Computed values

formula  case  method  remark  result
gaseous Sc(SH)  name: (sulfanyl)scandium  binary-encounter-Bethe (BEB) theory on Hartree-Fock orbitals with an ωB97M-V threshold  not checked against measurements; Hartree-Fock's electronic state may differ from DFT's; a ground state's spin is unsure; spin-contaminated  k_ion (Maxwellian electrons, k_BT = 2 eV) 1.8e-15 m³/s; k_ion (Maxwellian electrons, k_BT = 3 eV) 7.9e-15 m³/s; k_ion (Maxwellian electrons, k_BT = 5 eV) 3e-14 m³/s; k_ion (Maxwellian electrons, k_BT = 10 eV) 1e-13 m³/s
*CH₂CHCHCHO + *O → *CH₂CHCHCO + *OH on Ru(0001)  -  optB88-vdW//rev-vdW-DF2  not checked against measurements  reaction energy with each species adsorbed separately 0.42 eV
Fe in place of Ti paired with a vacancy of O at the 180° domain wall on (100) in tetragonal PbTiO3  with a and b clamped to SrTiO3, charge +1, defect at (0.5, 0.5, 0.5) and (0.5, 0.5, 0) of the non-polar parent's cell, one defect per 65 Å² of wall, wall moving held flat  r²SCAN+rVV10  not checked against measurements  pristine-wall migration barrier for the same area of wall 0.317 eV
overall reaction MoCl₅(g) + (13/4) SiH₂I₂(g) = MoSi₂(s) + (5/4) SiCl₄(g) + (13/2) HI(g)  -  CCSD(T) with measured sublimation enthalpies and rev-vdW-DF2's formation energy of the solid  -  ΔH(298 K) of reaction -2.75 eV
amorphous Si₂N₂O (1.7 NH₂/nm², 3.4 OH/nm², 3.4 NH/nm²)  reaction N-H* + Ge2H6 → N-GeH3* + GeH4, 1.18 nm² surface unit cell, gas-phase pressure of 10 Pa  transition-state theory on HSE06-D3(BJ)//r²SCAN+rVV10  r2SCAN+rVV10 missed its lab check on sticking probabilities; a higher saddle may lie on the way; an approximate top, which may be no true saddle; its edge-sharing tetrahedra may be unusually reactive; one patch of a glass that a learned potential made; the slab has a lower form; with estimated vibrations  log10 of the net turnover frequency in s⁻¹ at 150 °C, neglecting competing reactions -14.7; log10 of the net turnover frequency in s⁻¹ at 250 °C, neglecting competing reactions -11.9; log10 of the net turnover frequency in s⁻¹ at 350 °C, neglecting competing reactions -10.0; log10 of the net turnover frequency in s⁻¹ at 450 °C, neglecting competing reactions -8.6
SiF3I adsorbed on Co/Si-terminated CoSi(100)  -  r²SCAN+rVV10//rev-vdW-DF2  the same calculation in rev-vdW-DF2 missed its lab check on binding energies; the slab's lower magnetic state isn't used  adsorption Gibbs free energy ΔG_ads(T, p) at T = 200 °C and p = 10 Pa, harmonic approximation 0.39 eV; adsorption Gibbs free energy ΔG_ads(T, p) at T = 300 °C and p = 10 Pa, harmonic approximation 0.63 eV; adsorption Gibbs free energy ΔG_ads(T, p) at T = 400 °C and p = 10 Pa, harmonic approximation 0.87 eV
S on Ti's site in free-standing monolayer TiS3  -  HSE  the carrier is lower when delocalised; such values missed their lab check  (0/-) defect level above the top of the valence band 1.33 eV; (0/-) defect level below the bottom of the conduction band -0.23 eV; absolute (0/-1) transition level (vacuum level = 0) -4.44 eV
aqueous Si(OH)₃-CH₂CH₂SiH₃ + HF reaction (Si-C cleavage, SiC or SiCO cluster model)  microsolvated by 3 extra waters, 1 mol/L etchant, associative route, not the most favorable path found  r²SCAN-D4/SMD//B3LYP-D4  this method missed its lab check  Gibbs free energy barrier at 25 °C (largest rise from the reactants or any preceding minimum) 150.1 kJ mol⁻¹
the gas-phase dissociation SiF2(NH2) → SiF2 + NH2  -  r²SCAN-D4//ωB97X-D3(BJ)  not checked against measurements  bond dissociation energy D_0 2.74 eV
F-43m InP containing 7.3×10²⁰ cm⁻³ of C_P defects (3.7% of P sites)  periodic dopant array, charge state q = 0, cell fixed to the undoped r2SCAN+rVV10 lattice, no SOC  r²SCAN  not checked against measurements  depth of the Fermi level below the VBM 0.187 eV; depth of the Fermi level below the CBM 1.124 eV
gaseous Ru(EtCp)Me(CO)  name: carbonyl(ethylcyclopentadienyl)(methyl)ruthenium  ωB97M-V//ωB97X-D3(BJ)  -  Ru 4d contribution to the hole orbital after ionisation without geometry relaxation 81 %; C 2p contribution to the hole orbital after ionisation without geometry relaxation 11 %; r.m.s. radius of the orbital that loses an electron on vertical ionisation 1.4 Å
single gas-phase pair of neutral Ti and Cu atoms  spin treatment: unrestricted, state: lowest found  scalar-relativistic r²SCAN  -  net unpaired electron count at an internuclear distance of 0.2 Å 3; net unpaired electron count at an internuclear distance of 0.25 Å 3; net unpaired electron count at an internuclear distance of 0.3 Å 3; net unpaired electron count at an internuclear distance of 0.35 Å 1; net unpaired electron count at an internuclear distance of 0.4 Å 1; net unpaired electron count at an internuclear distance of 0.45 Å 1